Computed values

According to r2SCAN, Al6NP4As [P3m1] has a mean electron mass of 0.28 m_e.
According to r2SCAN, trigonal Mg<sub>4</sub>Cd<sub>2</sub>S<sub>5</sub>Se [P3m1] (strained +1.5% in shear between [11-20] and [0001]) has a mean electron mass of 0.27 m_e.
According to HSEsol, trigonal AlBN<sub>2</sub> [P3m1] has a mean electron mass of 0.47 m_e.
According to r2SCAN, orthorhombic FeTl<sub>2</sub>Se<sub>2</sub> [Ibam] (remark: not the ground state) has a mean electron mass of 0.97 m_e.
At the PBEsol+D3 level, LiNbO3-type ZnGeO<sub>3</sub> shows a mean electron mass of 0.22 m_e.
At the HISS level, trigonal Pb<sub>2</sub>CaS<sub>3</sub> [P-3m1] shows a mean electron mass of 0.26 m_e.
At the r2SCAN level, monoclinic Sc<sub>2</sub>In<sub>3</sub>N<sub>5</sub> [C2/m] (+3% strain along [001], no Poisson relaxation) shows a mean electron mass of 0.18 m_e.
According to r2SCAN, trigonal Cd<sub>2</sub>BeMgTe<sub>4</sub> [P3m1] (constrained to the MgBeZn<sub>2</sub>Te<sub>4</sub> lattice) (remark: doubtful) has a mean electron mass of 0.18 m_e.
At the r2SCAN level, Al2PoTe2 [Imm2] (remark: doubtful) shows a mean electron mass of 0.38 m_e.
According to AM05, monoclinic AlZnCuSe<sub>3</sub> [Cm] has a mean electron mass of 0.11 m_e.
At the optB88-vdW level, Mg2C [Fm-3m] (-0.75% biaxial strain in the (001) plane) (remark: doubtful) shows a mean electron mass of 0.26 m_e.
According to GAM, Zn4SbP3Br4 [Cm] has a mean electron mass of 0.29 m_e.
At the GLLB-SC level, Ba2H3Br [P-3m1] shows a mean electron mass of 0.56 m_e.
At the r2SCAN level, orthorhombic Li<sub>2</sub>Si<sub>3</sub>O<sub>7</sub> [Pbcm] (+1.6% uniaxial strain parallel to [100]) shows a mean electron mass of 0.55 m_e.
At the HSE06 level, KAg3HfTe4 [P-43m] shows a mean electron mass of 0.42 m_e.
According to mBJ, rock-salt ZnO (-1.5% strain along [111], no Poisson relaxation) has a mean electron mass of 0.30 m_e. As measured, unstrained ZnO (hexagonal (C6v), P63mc) has an electron mass of 0.28 m_e (single crystal).
At the PBEsol level, monoclinic Mg<sub>4</sub>SrO<sub>5</sub> [C2/m] shows a mean electron mass of 0.34 m_e.
According to HSE06, trigonal CrMgRbCl<sub>6</sub> [P312] (constrained to the RbMgCrBr<sub>6</sub> lattice) has a mean electron mass of 5.36 m_e.
According to LDA, monoclinic C<sub>9</sub>H<sub>10</sub>P<sub>2</sub> [P2<sub>1</sub>] (remark: doubtful) has a mean electron mass of 4.95 m_e.
At the PBEsol level, orthorhombic AuLaCa<sub>2</sub>Se<sub>4</sub> [Cmmm] shows a mean electron mass of 0.22 m_e.
At the PBEsol level, orthorhombic Ti<sub>2</sub>ZrBa<sub>3</sub>O<sub>9</sub> [Amm2] shows a mean electron mass of 0.62 m_e.
According to MGGAC, orthorhombic P<sub>2</sub>S<sub>3</sub> [Pnma] has a mean electron mass of 0.45 m_e.
According to vdW-DF-C09, cubic GaYO<sub>3</sub> [Pm-3m] (constrained to the LaGaO<sub>3</sub> lattice) has a mean electron mass of 0.50 m_e.
According to r2SCAN+SOC, tetragonal AlLi<sub>2</sub>H<sub>5</sub> [P4/mmm] has a mean electron mass of 0.64 m_e.